NaTl2MoF6 (space group Fm-3m); r2SCAN+U; Θ_CW -0.65 K
In2 Mg2 Ni3 (space group R3m); r²SCAN; average atomic basin volume of magnesium from Bader analysis 5.9 Å³; average atomic basin volume of nickel from Bader analysis 18.4 Å³; average atomic basin volume of indium from Bader analysis 22.7 Å³
Al2 Co1 Si2 (space group C2/m); r²SCAN; plasma frequency ω_p 4.16 eV; v_F,rms 5.88 ×10⁵ m/s; ρ_0λ product 19.0 ×10⁻¹⁶ Ω m²; min. plasma freq. 3.23 eV; largest principal value of ω_p 4.64 eV; resistivity scaling figure of merit ρλ for the best axis 15.0 ×10⁻¹⁶ Ω m²
Rb3Bi(AsO4)2 (space group P-3m1); r2SCAN shifted to the HSE06 gap; direct absorption onset at α = 1 μm⁻¹ 5.12 eV; calculated blueshift of the absorption onset from the bandgap 1.08 eV; direct absorption onset at α = 10 μm⁻¹ 5.26 eV; coefficient of direct absorption for 589 nm light 0.00 per μm; ideal solar cell efficiency η (thickness L = 0.5 μm, direct absorption) 0.0 %